Calculated properties

We ran HISS on a V_O–2H complex near the Al2O3/GaN(0001) interface (4.8 Å inside the a-Al2O3 layer, measured from interface 1 with the Ga-face (0001) of GaN) (remark: one site in one model; a metastable level in HSE06; the passivant doesn't stay bonded at the defect; a nearby site is lower; a lower state of another sort isn't counted; the same calculation in HSE06 missed its lab check) and found that its transition level above valence band of GaN (+4/+3) is 2.63 eV. When a Co atom (bonded to H and 4 C, and to 3 Rh of the surface) of intact adsorbed CoCp2 on bare Rh(111) (coverage 1.01 per nm²) is calculated with RPBE ΔSCF on r²SCAN+rVV10 geometries (remark: not checked against measurements; partly dissociated, with a bond stretched by over 18%; includes a rearrangement of the slab; about the mean of a spin-split line; less sure for a transition metal in a compound), the core-level Co 2p3/2 binding-energy shift (relative to Co bonded to 7 C in gaseous CoCp(CO)2, after adding the adsorbate-free surface's work function) is -3.66 eV. We ran HSE06 on r²SCAN geometries on a Ga atom (bonded to 4 O; 3.73 Å from the defect) at an O vacancy holding one H (charge +1; as H on metal; the missing O was bonded to 1 Ga and 2 Zn; nearest metals Ga at 1.8 Å, Zn at 1.9 Å, Zn at 2.6 Å, Zn at 3.4 Å and Ga at 3.4 Å) in amorphous Ga-Zn oxide (Ga:Zn = 1:2) (remark: such values missed their lab check; a learned potential made the glass; the sign means little, as η is near 1) and found that its quadrupole coupling C_Q of ⁷¹Ga is -10.8 MHz. When a Cl atom (in Cl2Nb; bonded to Nb, and to Mo of the surface; one of 2 alike) of reacted NbCl5 (split into Cl2Nb (on Mo) and 3 × Cl (on Mo)) on clean Mo(110) (coverage 0.89 × 10¹⁴ cm⁻²) is calculated with PBEsol ΔSCF on r²SCAN+rVV10 geometries (remark: its lab check passed, but had no case like this; other products may be lower), the core-level Cl 2p3/2 binding energy (from the Fermi level, calibrated to one measured line) is 199.05 eV. We ran DFT-HSE06 on the Pt–Bi complex (Pt(Si)–Bi(Si)) in Si (charge 0, spin 1/2, about Cs symmetry, nucleus: Si with 3 Si at 2.34 Å and 1 Bi at 2.62 Å, 4.34 Å from the atom with the most spin, mean of 2 alike) (remark: the ground state is unsure; the isotropic part lacks core polarization) and found that its isotropic ²⁹Si hyperfine coupling a is -8.61 MHz and its axial ²⁹Si hyperfine coupling b (A∥ = a + 2b) is -4.36 MHz. We ran transition-state theory on r²SCAN+rVV10 on the etch step (*N)2SiF2 + HF(g) + HF(g) → (*N)SiF3 + *NH + HF(g) (HF breaking the Si-N back bond, with a second HF as the proton's relay; once the site has reacted with 1 HF; the site also has a dative bond to *NH2) on β-Si3N4(0001) surface with 6.0 NH2 and 6.0 NH groups per nm² (1.50 nm² supercell) (remark: this method missed its lab check on barriers; a barrierless path may exist; a higher saddle may lie on the way; a lower path may exist; the saddle covers only a later part of the step) and found that its log10 of the rate constant of crossing the barrier in s⁻¹ (from the adsorbed state, 25 °C) is -7.5, its log10 of the rate constant of crossing the barrier in s⁻¹ (from the adsorbed state, 250 °C) is 1.1 and its log10 of the rate constant of crossing the barrier in s⁻¹ (from the adsorbed state, 600 °C) is 5.8. When vanadium at the Hf position in HfSiO4 [I41/amd] (charge state +1) is calculated with DFT-r2SCAN, the Bader charge of O (mean over 4 atoms 2.0 Å from the defect's centre) is -1.35 e, the Bader charge of O (mean over 4 atoms 2.2 Å from the defect's centre) is -1.38 e, the Bader charge of Si (mean over 2 atoms 3.0 Å from the defect's centre) is 3.18 e, the Bader charge of Si (mean over 4 atoms 3.5 Å from the defect's centre) is 3.18 e and the Bader charge of Hf (mean over 2 atoms 3.6 Å from the defect's centre) is 2.74 e. When SiH3Cl(ads) → SiH3(ads) + Cl(ads) on Si-terminated NbSi2(10-12) at an Cl precoverage of 9.1 nm⁻² (supercell area of 1.53 nm²) is calculated with RPBE//rev-vdW-DF2 (remark: the layer has a lower arrangement that the search missed; the barrier may be too high, as the path starts above the reactants' lowest state; the surface itself rearranges; counts from the reactant's rearranged layer; the top may be too high, as its layer is in a higher form than the reactant's; the search may have missed a lower arrangement of the layer; may include a further rebuilding of the surface; it binds differently on the clean surface), the energy of the transition state less that on the clean surface, both relative to the gas is 3.38 eV.